DFT results

formula & symmetry & system & method & remark & result \\
\hline
tetragonal Na$_3$CuTa$_2$Sb$_2$O$_{12}$ & No. 86 & (001) face & r²SCAN & - & workfunction 5.63 eV \\
ZrNi2RuBe2 & Cmmm & (221) surface, no spin & r²SCAN & - & surface energy γ 2.49 J/m^2 \\
tetragonal ErHf$_2$Os$_3$ & No. 123 & (116) face & r²SCAN & - & surface energy γ 2.71 J/m^2 \\
cubic ZnS(110)/orthorhombic AlGaN$_2$(100) [wurtzite (11-20)] interface & - & - & r2SCAN+rVV10 with HSE06 band edges & - & valence band lineup (ZnS measured from AlGaN$_2$) 0.575 eV; conduction band lineup (ZnS measured from AlGaN$_2$) -0.409 eV \\
cubic Cs$_2$SnCl$_6$(111) covered by hcp Er(0001) & - & - & r2SCAN+rVV10 & this method failed a lab check: work of separation & work per unit area to separate the interface into two free surfaces 2.35 J/m^2 \\
cubic SrF$_2$(111)/rhombohedral InSe(0001) interface & - & - & r2SCAN+rVV10 with HSE06 band edges & - & valence band lineup (SrF$_2$ measured from InSe) -3.88 eV; conduction band lineup (SrF$_2$ measured from InSe) 4.06 eV \\
tetragonal GeO$_2$(110) covered by tetragonal TiAl(001), fit 4 & - & - & r2SCAN+rVV10 & - & minimum atom–atom distance between film and substrate 1.98 Å; interface dipole barrier -0.913 eV \\
cubic Ag$_2$O(100)/tetragonal PrOI(001) interface & - & - & r2SCAN+rVV10 with HSE06 band edges & 4f levels left out & valence band lineup (Ag$_2$O measured from PrOI) 2.02 eV; conduction band lineup (Ag$_2$O measured from PrOI) -1.27 eV \\
t-HfO$_2$(100) covered by tetragonal Pt$_2$Si(101) & - & - & r2SCAN+rVV10 & this method failed a lab check: work of separation & work per unit area to separate the interface into two free surfaces 0.970 J/m^2 \\
Rb4Ge9 & I4mm & - & r²SCAN & - & misfit strain for the best symmetry-preserving match to Si(001) 2.2 %; minimum matching area on Si(001) within 2% lattice mismatch 222 Å²; misfit strain for the best simple symmetry-preserving match to Si(001) 2.2 %; epitaxial strain on Si(001) (best simple match) 2.2 % \\
P42/mnm MgF2(110) on C2/c SrGeO3(10-1) & - & - & r2SCAN+rVV10 & - & work per unit area to separate the interface into two free surfaces 0.761 J/m^2; minimum atom–atom distance between film and substrate 1.96 Å; interface dipole barrier 0.647 eV \\
B1 MgO(100)/hexagonal CdSe(10$\bar{1}$0) interface & - & - & r2SCAN+rVV10 with HSE06 band edges & - & valence band lineup (MgO measured from CdSe) -1.28 eV; conduction band lineup (MgO measured from CdSe) 3.95 eV \\
Al$_2$O$_3$ with an IrNb overlayer & - & - & r²SCAN & a learned potential made the glass & work function Φ of the detached electrode 3.83 eV; unrelaxed W$_{sep}$ 2.78 J/m^2 \\
tetragonal TiRh$_4$Al & No. 123 & - & r²SCAN & - & E$_{form}$ -0.79 eV atom⁻¹ \\
YNiAl & P-62m & (20-21) surface, no spin & r²SCAN & - & surface energy γ 1.47 J/m^2 \\
P63/mmc Co(0001) on I-42d SiO2(101) & - & - & r2SCAN+rVV10 with HSE06 band edges & this method failed a lab check: a barrier's change between two metals on one substrate & n-type Schottky barrier height 3.09 eV; p-type Schottky barrier height 4.74 eV \\